First-principles data

r2SCAN + T-matrix and Boltzmann transport run on 4H-SiC, Pd on the C site (PdC), 4H polytype, C(h) site, q = +2, no phonon-carrier scattering, directionally averaged (remark: this method missed its lab check on dopants that give free carriers; the defect's scattering is probably a little low) finished: defect concentration n_d that lowers κ_L by 10% at 300 K = 2.2e+18 cm^-3, defect concentration n_d that lowers κ_L by 50% at 300 K = 4.9e+19 cm^-3
PBEsol (partly with r2SCAN force constants) + T-matrix and Boltzmann transport run on Si-I, substitutional Br dopant (BrSi), defects of charge +1, ignoring scattering from mobile carriers (remark: the same calculation in r2SCAN missed its lab check on dopants that give free carriers; rough, as its electronic state depends on the k-points) finished: defect concentration n_d that lowers κ_L by 10% at 300 K = 2.5e+18 cm^-3, defect concentration n_d that lowers κ_L by 50% at 300 K = 5.4e+19 cm^-3
r2SCAN + T-matrix and Boltzmann transport run on corundum (Al2O3), Ru on the Al site (RuAl), -1 charge state, excluding phonon scattering by free carriers, isotropic average (remark: this method missed its lab check on dopants that give free carriers; the defect's scattering is probably a little low) finished: defect concentration n_d that lowers κ_L by 10% at 300 K = 2.6e+19 cm^-3, defect concentration n_d that lowers κ_L by 50% at 300 K = 4.5e+20 cm^-3
PBEsol (partly with r2SCAN force constants) + T-matrix and Boltzmann transport run on ZnInGaO4 [R3m, #160], Hf on the Zn site (HfZn), orientationally averaged, ordered configuration, +2 charge state, without scattering by free carriers (remark: the same calculation in r2SCAN missed its lab check on dopants that give free carriers; the defect's scattering is probably a little low; the real, disordered material conducts heat much less well) finished: defect concentration n_d that lowers κ_L by 10% at 300 K = 3.4e+19 cm^-3, defect concentration n_d that lowers κ_L by 50% at 300 K = 6.8e+20 cm^-3
PBEsol (partly with r2SCAN force constants) + T-matrix and Boltzmann transport run on cubic diamond (carbon), substitutional Er dopant, defects of charge -1, ignoring scattering from mobile carriers (remark: the same calculation in r2SCAN missed its lab check on dopants that give free carriers; from a small supercell, whose images affect the defect strongly) finished: defect concentration n_d that lowers κ_L by 10% at 300 K = 1e+18 cm^-3, defect concentration n_d that lowers κ_L by 50% at 300 K = 1.5e+19 cm^-3
r2SCAN + T-matrix and Boltzmann transport run on monoclinic Ga2O3, Cr on the Ga site (CrGa), octahedral Ga site, neutral, 3 unpaired electrons, averaged over directions (remark: this method missed its lab check; leaves out scattering by the defect's spin or reorientation) finished: defect concentration n_d that lowers κ_L by 10% at 300 K = 5e+20 cm^-3
PBEsol (partly with r2SCAN force constants) + T-matrix and Boltzmann transport run on wurtzite GaN, As on the Ga site (AsGa), neutral charge state, isotropic average (remark: the same calculation in r2SCAN missed its lab check) finished: defect concentration n_d that lowers κ_L by 10% at 300 K = 5e+18 cm^-3, defect concentration n_d that lowers κ_L by 50% at 300 K = 7.6e+19 cm^-3
r2SCAN + T-matrix and Boltzmann transport run on wurtzite AlN [P63mc, #186], Fe on the Al site (FeAl), neutral charge state, spin moment 5 μ_B, orientationally averaged (remark: this method missed its lab check; leaves out scattering by the defect's spin or reorientation) finished: defect concentration n_d that lowers κ_L by 10% at 300 K = 8.9e+18 cm^-3, defect concentration n_d that lowers κ_L by 50% at 300 K = 1.5e+20 cm^-3
PBEsol (partly with r2SCAN force constants) + T-matrix and Boltzmann transport run on zinc blende AlP, aluminum monovacancy (V_Al), defects of charge -3, ignoring scattering from mobile carriers (remark: the same calculation in r2SCAN missed its lab check on dopants that give free carriers; the defect's scattering is probably a little low; the change in the bonds probably reaches beyond the atoms calculated; a lower structure may have been missed; this charge state may not be the stable one) finished: defect concentration n_d that lowers κ_L by 10% at 300 K = 4.3e+18 cm^-3, defect concentration n_d that lowers κ_L by 50% at 300 K = 6.7e+19 cm^-3
HSE06 (partly with r2SCAN force constants) + T-matrix and Boltzmann transport run on zinc blende Ge0.5Si0.5 [F-43m, #216], Ru on the Si site (RuSi), ordered host, defect in charge state 0 (remark: the same calculation in r2SCAN missed its lab check; from a small supercell, whose images affect the defect strongly; the real, disordered material conducts heat much less well) finished: defect concentration n_d that lowers κ_L by 10% at 300 K = 2.8e+18 cm^-3, defect concentration n_d that lowers κ_L by 50% at 300 K = 5.9e+19 cm^-3
HSE06 (partly with r2SCAN force constants) + T-matrix and Boltzmann transport run on zinc-blende GaAs [F-43m], interstitial H, charge -1, no free-carrier scattering (remark: the same calculation in r2SCAN missed its lab check on dopants that give free carriers; the defect's scattering is probably a little low; from a small supercell, whose images affect the defect strongly) finished: defect concentration n_d that lowers κ_L by 10% at 300 K = 7.9e+18 cm^-3, defect concentration n_d that lowers κ_L by 50% at 300 K = 1.4e+20 cm^-3
HSE06 (partly with r2SCAN force constants) + T-matrix and Boltzmann transport run on cubic BAs [F-43m], interstitial Zn, charge +2, no free-carrier scattering (remark: the same calculation in r2SCAN missed its lab check on dopants that give free carriers) finished: defect concentration n_d that lowers κ_L by 10% at 300 K = 3.2e+17 cm^-3, defect concentration n_d that lowers κ_L by 50% at 300 K = 3.4e+18 cm^-3
HSE06 (partly with r2SCAN force constants) + T-matrix and Boltzmann transport run on zinc-blende InP [F-43m], S on P's site, charge +1, no free-carrier scattering (remark: the same calculation in r2SCAN missed its lab check on dopants that give free carriers; the defect's scattering is probably a little low) finished: defect concentration n_d that lowers κ_L by 10% at 300 K = 2.1e+19 cm^-3, defect concentration n_d that lowers κ_L by 50% at 300 K = 3.2e+20 cm^-3
HSE06 (partly with r2SCAN force constants) + T-matrix and Boltzmann transport run on zinc blende GaP, W on the Ga site (WGa), defects of charge -1, ignoring scattering from mobile carriers (remark: the same calculation in r2SCAN missed its lab check on dopants that give free carriers; the defect's scattering is probably a little low; from a small supercell, whose images affect the defect strongly) finished: defect concentration n_d that lowers κ_L by 10% at 300 K = 2.7e+18 cm^-3, defect concentration n_d that lowers κ_L by 50% at 300 K = 4.4e+19 cm^-3
r2SCAN + T-matrix and Boltzmann transport run on cubic BN, W on the B site (WB), uncharged, spin magnetic moment 1 μ_B (remark: this method missed its lab check; leaves out scattering by the defect's spin or reorientation; the force constants are rough) finished: defect concentration n_d that lowers κ_L by 10% at 300 K = 1.5e+18 cm^-3, defect concentration n_d that lowers κ_L by 50% at 300 K = 3.6e+19 cm^-3
PBEsol (partly with r2SCAN force constants) + T-matrix and Boltzmann transport run on Ge-I, substitutional S dopant (SGe), net charge: +1, unpaired electrons: 1, free-carrier scattering omitted (remark: the same calculation in r2SCAN missed its lab check on dopants that give free carriers; leaves out scattering by the defect's spin or reorientation; from a small supercell, whose images affect the defect strongly; the host's gap nearly or wholly closes in this functional; sensitive to a small gap between the defect's levels) finished: defect concentration n_d that lowers κ_L by 10% at 300 K = 1.6e+19 cm^-3, defect concentration n_d that lowers κ_L by 50% at 300 K = 2.4e+20 cm^-3
PBEsol (partly with r2SCAN force constants) + T-matrix and Boltzmann transport run on B1 MgO, Se on the O site (SeO), charge state q = 0 (remark: the same calculation in r2SCAN missed its lab check) finished: defect concentration n_d that lowers κ_L by 10% at 300 K = 1.7e+19 cm^-3, defect concentration n_d that lowers κ_L by 50% at 300 K = 2.9e+20 cm^-3